{"formula": "B2NP (11-20) surface", "sg": "R3m", "case": "film 8.7 angstroms in thickness", "xc": "DFT (PBEsol)", "conduction band minimum below the vacuum level [eV]": 4.70}